* OBO(ads) → BO(ads) + O(ads) on the Ru(0001) surface: RPBE//rev-vdW-DF2 (remark: not checked against measurements) reaction energy for separately adsorbed reactants and products 0.20 eV
* bare Si(100), with buckled dimers (p(2×2)), etch step CH3F(g) → CH3 (on 1 Si) + F (on 1 Si) (CH3F breaking its C-F bond), 1.18 nm² cell: r2SCAN+rVV10 ΔZPE of activation from the adsorbed state -0.05 eV, ZPE correction to E_TS (referenced to separated reactants) 0.00 eV, zero-point correction to the adsorption energy before reaction 0.05 eV, ZPVE correction to ΔE_rxn (product relative to separated reactants) 0.00 eV
* a 5-atom W cluster on θ-TaN(0001), with a full layer of NH in the places of the next N, lowest flat-lying form: PBEsol (remark: an idealized termination) minimum W-W interatomic distance in the cluster 2.25 Å, nearest-neighbour distance to surface N 2.00 Å, overall charge state of the cluster from Bader charge analysis 1.78 e, total Hirshfeld spin moment of the cluster 0.9 Bohr magnetons, metal–support adhesion energy of the whole cluster, with the free cluster held in its adsorbed shape (positive if bound) 4.90 eV
* GaN(0001), with OH on three in four of the top Ga atoms and H2O on the rest, after replacing 2.9 OH per nm² by Cl, reaction OH(surface) + HCl(g) → Cl(surface) + H2O(g), 1.05 nm² cell: r2SCAN+rVV10 (remark: not checked against measurements; the polar slab has an unscreened field; the starting surface has a lower form) mean energy change of the reaction on going from zero to this coverage -0.57 eV, average reaction energy from 1.0 per nm² to this coverage -0.53 eV
* amorphous Ta₂O₅ with 4.7 OH/nm², reaction C3H9OSi* + H2O → C3H10OSi + OH* at a full inhibitor layer of (dimethylamino)trimethylsilane (bound by SiMe3(NMe2) + H* → SiC3H9* + C2H7N; 3.9 per nm²), surface cell area 1.27 nm²: r2SCAN+rVV10 (remark: this method missed its lab check on layers' densities and losses; one patch of a glass that a learned potential made; the slab has a lower form) activation barrier from the adsorbed state 0.95 eV, transition-state energy referenced to the reactants at infinite separation 0.16 eV, energy of the adsorbed products relative to the separated reactants -0.40 eV, net reaction energy with reactants and products at infinite separation 0.66 eV, gaseous product desorption energy 1.05 eV
* Al (#225), vacancy-trapped boron: RPBE on rescaled r2SCAN geometries (remark: not checked against measurements) log₁₀ c_v for 50% B trapping at 100 °C (c_v in vacancies per host atom) -2.3, log₁₀ c_v for 50% B trapping at 400 °C (c_v in vacancies per host atom) -1.7, log₁₀ c_v for 50% B trapping at 800 °C (c_v in vacancies per host atom) -1.4
* (411) twin boundary in θ-CuAl2: RPBE (remark: not checked against measurements) interfacial energy of the grain boundary 0.410 J/m^2
* non-crystalline In–Ga–Zn oxide with [In]:[Ga]:[Zn] = 1:2:1, O atom (bonded to 3 Ga; 2.72 Å from the defect) at interstitial H (charge -1; as H on metal; nearest metals Ga at 1.6 Å, Ga at 2.4 Å, Ga at 2.7 Å, Ga at 2.8 Å and Zn at 3.4 Å): LAK on r2SCAN geometries (remark: such values missed their lab check; a learned potential made the glass; usually not the lowest form at this charge) ¹⁷O C_Q 4.75 MHz
* product complex of the gas-phase protolysis Rh(Me-amd)(CO)2 + CH3OH → Rh(CH3O)(CO)2 + HMe-amd, singlet; HMe-amd: N,N'-dimethylacetamidine, Me-amd: N,N'-dimethylacetamidinate: ωB97X-D3(BJ) scissile Rh–N bond distance 2.13 Å, Mayer bond index of the Rh-N bond that the reaction cleaves 0.34, scissile H–O bond distance 1.65 Å, Mayer bond index of the H-O bond that the reaction cleaves 0.16, r(Rh–O) for the bond made in the reaction 2.01 Å, rhodium-oxygen bond order from Mayer analysis for the bond that the reaction forms 0.50
* m-ZrO₂, La incorporated on the Zr sublattice, charge +1, spin 1, about C1 symmetry, nucleus: Zr with 7 O at 2.05 to 2.21 Å, 2.05 Å from the atom with the most spin: DD-PBE0 on HSE06 geometries (remark: a lower, rearranged state exists) quadrupolar coupling constant of ⁹¹Zr 13.9 MHz, net spin within the atom's Voronoi cell -0.026 electrons
* aqueous conversion of [Cu(HO2)(H2O)4]⁺ (square pyramidal, doublet, ligand bound by 1 O, protonated at O) to [Cu(HO2)(H2O)3]⁺ (square planar, doublet, ligand bound by 1 O, protonated at O), balanced by liquid water; ligand, in any protonation state: peroxide: PBE0-D3(BJ)/SMD//B3LYP-D4 with no outer waters (remark: not checked against measurements) standard Gibbs energy change at 25 °C 4.7 kJ mol⁻¹
* gas-phase reaction Sc(OEt)3 → ScH(OEt)2 + MeCHO: transition-state theory on ωB97M(2)//PBE0-D3(BJ) (remark: not checked against measurements; the saddle lies below the separated products) decadic logarithm of k∞ in s⁻¹ at a temperature of 200 °C -8.9, decadic logarithm of k∞ in s⁻¹ at a temperature of 300 °C -4.2, decadic logarithm of k∞ in s⁻¹ at a temperature of 400 °C -0.8
* Hf₂Ga (#140), r2SCAN-optimized geometry: HSE06 average Fermi velocity 4.92 ×10⁵ m/s
* reduced-density amorphous InGaZnO₄ (ρ = 4.75 g cm⁻³), Zn atom (bonded to 4 O; to 5 O without the defect; 3.34 Å from the defect) at interstitial H (charge +1; as a hydroxyl; nearest metals In at 2.6 Å, In at 2.6 Å, In at 3.0 Å, Ga at 3.0 Å and Zn at 3.3 Å): LAK on r2SCAN geometries (remark: such values missed their lab check; a learned potential made the glass) ⁶⁷Zn quadrupolar coupling constant C_Q -14.8 MHz
* wurtzite AlN, Be incorporated on the Al sublattice, lowest formation energy configuration for each q: HSE06 (remark: not checked against measurements) relaxation volume of the defect with charge 0 -1.9 Å^3, dE_f/dε for biaxial strain in the (001) plane, tension positive, q = 0 66 meV/%, dE_f/dε (uniaxial stress ∥ [100], tensile ε > 0, q = 0) 23 meV/%
* the gas-phase dissociation V(O)Me → VO + CH3: ωB97M-V//ωB97X-D3(BJ) (remark: not checked against measurements) bond cleavage energy at 0 K 2.41 eV
* the reaction CH2NHC* → CH2NC* + H* on Si-terminated CoSi2(111): rev-vdW-DF2 (remark: this method missed its lab check) E_a from the adsorbed reactant 1.35 eV
* AlCl₃···HI precursor complex on the gas-phase protolysis pathway to AlCl₂I + HCl, spin singlet: PBE0-D3(BJ)//ωB97X-D3(BJ) (remark: not checked against measurements) H_rel (298 K, separated reactants as zero) -38.6 kJ mol⁻¹
* amorphous SiO₂ with 4.1 OH/nm², reaction Mo(cht)(CO)3 → Mo(cht)(CO)2* + CO (Mo(cht)(CO)3 = tricarbonyl(cycloheptatriene)molybdenum) at a full inhibitor layer of bis(dimethylamino)dimethylsilane (bound by SiMe2(NMe2)2 + H* → SiC4H12N* + C2H7N; 2.1 per nm²), surface cell area 1.45 nm²: r2SCAN+rVV10 (remark: an unconfirmed saddle; one patch of a glass that a learned potential made; other bonds change too; the slab has a lower form) QTAIM charge of the reacting O atom at the transition state -1.44 e, QTAIM charge of the reacting Mo atom at the transition state 1.39 e, QTAIM charge of the reacting C atom at the transition state 1.09 e
* the gas-phase dissociative electron attachment e⁻ + Y(MeCp)2 → Y(MeCp) + MeCp⁻: r2SCAN-D4//ωB97X-D3(BJ) (remark: not checked against measurements; a ground state's spin is unsure) thermochemical threshold at 0 K 2.83 eV
* β-Si₃N₄ (#176), interstitial S diffusion, path: the lowest for long-range travel along one line, charge 0: r2SCAN (remark: not checked against measurements) diffusion barrier 0.81 eV, ΔV_m (> 0 if the migration barrier rises under compression) -1.5 Å^3, strain derivative of the migration barrier for biaxial strain in the (001) plane (tensile positive) 25 meV/%, min. dE_m/dε over orientations (uniaxial stress ∥ [100], tensile ε > 0) -99 meV/%, (∂E_m/∂ε)_max over orientations, uniaxial stress along [100], tension positive 84 meV/%
* zincblende Si₀.₅Ge₀.₅, Mn incorporated on the Si sublattice, ordered alloy, total magnetic moment 2 μB for q = +1 and 3 μB for q = 0: HISS (remark: may be a broken-symmetry spin state; this method missed its lab check) E(0/+) - E_VBM 0.19 eV, E_CBM - E(0/+) 1.16 eV
* m-HfO₂ (1̄11) slab in vacuum (P21/c, 5 cation layers), after adsorption of 3 NH₃ per 44 Å² on each of the two surfaces: PBEsol on r2SCAN+rVV10 geometries (remark: not checked against measurements) surface energy per unit area (mean of both faces, relative to the crystal and free NH3 at 0 K) 0.17 J/m^2, energy with respect to the bulk monoclinic (P21/c) phase and isolated NH₃ at 0 K 45.4 meV per cation, reaction energy per NH₃ taken up by the bare film (negative if exothermic) -0.917 eV
* cubic In₂O₃, P incorporated on the O sublattice, spin magnetic moments of 1 and 0 μB in charge states +4 and +3, respectively: HISS (remark: it has rearranged away from the named sites; one charge is never the lowest (negative U); one vibration describes it poorly; such barriers missed their lab check, and real ones can be far lower) electron capture barrier from Marcus theory (initial charge state +4) 0.05 eV
* C-alloyed polar Pca2₁ ZrO₂ with C on 6.25% of cation sites, fully relaxed, one Zr₃₀C₂O₆₄ special quasirandom structure (SQS), single-domain, x_1 along the long axis and x_3 along P, with P referenced to fluorite: PBEsol (remark: not checked against measurements) piezoelectric stress coefficient e33 -0.80 C m⁻², piezoelectric stress coefficient e31 -1.20 C m⁻², piezoelectric stress coefficient e32 -1.25 C m⁻², piezoelectric stress coefficient e15 -0.19 C m⁻², piezoelectric stress coefficient e24 0.60 C m⁻²
* Si_2O≡Si dangling bond near the interface in Si(001)/SiO₂/HfO₂, 0.6 Å into the Si from interface 1, the upper (001) face of Si against SiO2, total charge 0, reaction: Si-H → bare Si + H on a nearby anion: HSE06 (remark: one path at one site in one model; the products have a lower arrangement; this method missed its lab check) activation energy of the reverse reaction 0.14 eV, energy of reaction (final minus initial state) 3.14 eV
* electron-induced dipolar dissociation of gaseous ZrF₂(OH) into F⁻ and ZrF(OH)⁺: ωB97M-V//ωB97X-D3(BJ) (remark: not checked against measurements) thermochemical threshold at 0 K 10.22 eV
* gallium zinc oxide (amorphous, 1 Ga per 2 Zn), O atom (bonded to 4 Zn; 3.12 Å from the defect) at interstitial H (charge -1; as H on metal; nearest metals Zn at 1.7 Å, Zn at 1.7 Å, Zn at 2.6 Å, Ga at 2.6 Å and Zn at 3.4 Å): LAK on r2SCAN geometries (remark: such values missed their lab check; a learned potential made the glass; usually not the lowest form at this charge) ¹⁷O C_Q -1.77 MHz
* aqueous cleavage of the Si-O bond of Si(OH)3-OH by water (helped by H3PO4), 3 additional explicit H₂O, etchant at 1 mol L⁻¹, associative reaction path: ωB97M-V/C-PCM//B3LYP-D4 (remark: this method missed its lab check) Gibbs free energy of activation ΔG‡ at 25 °C for the greatest climb from the reactants or any previously reached minimum 94.2 kJ mol⁻¹, log10 of the reaction rate per bond in 1/s from the Eyring equation at 25 °C with 1 M etchant -3.7
* GeCl(PH₃)⁺ formation from gas-phase GeCl₂(PH₃) (e⁻ + GeCl₂(PH₃) → GeCl(PH₃)⁺ + Cl + 2e⁻): CCSD(T)//ωB97X-D3(BJ) (remark: not checked against measurements) thermochemical threshold at 0 K 10.49 eV
* fcc Ir, substitutional Pt: RPBE (remark: the same calculation in PBEsol missed its lab check) principal value of the isotropic elastic dipole tensor, P (positive = expansive) 2.4 eV
* CH₃CH₂CH₂CH(ads) → CH₃CH₂CH₂C(ads) + H(ads) on HfSi(210) (Si termination, b < c < a setting): harmonic transition-state theory on rev-vdW-DF2 (remark: this method missed its lab check on barriers) decadic logarithm of the forward rate coefficient in s⁻¹ at 200 °C 3.0, decadic logarithm of the forward rate coefficient in s⁻¹ at 300 °C 4.9, decadic logarithm of the forward rate coefficient in s⁻¹ at 400 °C 6.1, log10 of the reverse rate constant in s⁻¹ at 300 °C, per site at unit coverages 7.1